Simulation summary

compound & space group & theory & volume [Å³/atom] \\
\hline
Co2ZrSiC & Cmcm, No. 63 & r2SCAN & 12.0 \\